Q: What does rev-vdW-DF2 give for the band of the O-H stretch of hydrogen-bonded OH bonded to Si (one mode per cell) at the reacting site before the step O-H* + O-MoCl4* → (O)2MoCl3* + HCl (earlier: MoCl5 binds at O-H and loses Cl as HCl) on OH-terminated amorphous SiO₂ (4.1 OH nm⁻²) (A_cell = 1.5 nm²) (remark: one small patch, and a learned potential made the glass)?
A: The avg. bond length (stretching bonds) is 0.980 Å.

Task: estimate the DFT-PBEsol result for the band of the antisymmetric Si-Cl stretch of Cl bonded to Si (2 modes per cell) at the reacting site after the step SiCl2(g) + Cl* → SiCl3* (at a surface Ge atom next to Ge) on Cl-terminated Si(001)-(2×1) (A_cell = 2.4 nm²) (remark: the product may have lower forms).
Answer: avg. bond length (stretching bonds) 2.037 Å